Computed values

SevenNet-l3i5 (machine-learned potential) predicts that RhSrCl₆ (R3̄m) (remark: doubtful: it relaxed to a cell whose proportions differ from the given one's by over 8%) has an E_form of -1.20 eV per atom.